Q: What does PBE+D3(BJ) give for the neutral point defect V_Se in CdI2-type platinum diselenide (-2% biaxial strain in the (0001) plane, 27-atom supercell)?
A: The average displacement of first-nearest-neighbor atoms away from the defect site is -0.005 angstrom and the largest displacement of a host atom is 0.086 angstrom.

Task: estimate the rev-vdW-DF2 result for ZrRuN2(11-20) (R-3m) (6.6 Å slab) (remark: doubtful: it includes the strain energy of another functional's geometry).
Answer: surface energy 3.01 J/m^2

Task: estimate the DFT-r2SCAN result for tetragonal strontium hafnate (I4/mcm).
Answer: formation energy per atom -3.65 eV atom⁻¹
As measured, SrHfO3 (Pnma) has a formation enthalpy of -426.26 kcal/mol (298 K).

Q: What does DFT-r2SCAN give for FeB-type lanthanum monosilicide(010) (4.0 Å slab)?
A: The ionization potential is 2.62 eV.

Task: estimate the DFT-PBEsol result for rock-salt lanthanum phosphide (Fm-3m) (remark: doubtful: it includes the strain energy of another functional's geometry).
Answer: formation energy per atom -1.56 eV atom⁻¹
As measured, LaP (Fm-3m) has a formation enthalpy of -72.2 kcal/mol (NaCl type).

Task: estimate the Stillinger-Weber (force field) result for ordered Cd0.5Hg0.5S0.75Se0.25 (Pmm2).
Answer: G_H 30.13 GPa, Hill Young's modulus E_H 77.68 GPa, Poisson's ratio ν_H in the Hill approximation 0.289, polycrystalline P-wave velocity 3.960 km s⁻¹, transverse wave speed c_T in a polycrystalline solid 2.157 km s⁻¹ and Θ_D (elastic) 242.8 K

Task: estimate the DFT (LDA) result for B3 aluminum arsenide.
Answer: calculated largest spacing between adjacent energy levels near the Fermi level 1.618 eV and calculated HOMO-LUMO energy gap ΔE_HL 1.618 eV
Measurements on it find a band gap of 2.16 eV (cubic, indirect).

Q: What does DFT-PBEsol give for fluorite-type Al2Cu(110) (Fm-3m) (8.2 Å slab)?
A: The work function is 4.68 eV.